Task: estimate the GGA-PBEsol result for Ag4HfSe2S2 (space group #113).
Answer: CBM effective mass 0.26 m0

Q: What does r²SCAN give for ZrTaNb2N4 (space group #187) (uniaxial [0001] strain of +3%, laterally clamped)?
A: The DOS near EF (about ±0.2 eV) is 0.225 states/eV per atom, the strain energy per atom is 18.52 meV per atom and the stress along the uniaxial loading direction (positive for tension) is 17.94 GPa.

Task: estimate the HSE03 result for InGa2AlP4 (space group #8).
Answer: theoretical band-gap energy 1.79 eV

Task: estimate the PET-MAD-S 1.6 (machine-learned potential) result for Li6SnWS8 (space group #111).
Answer: lowest optical phonon frequency at Γ (imaginary shown as negative) 22.89 cm⁻¹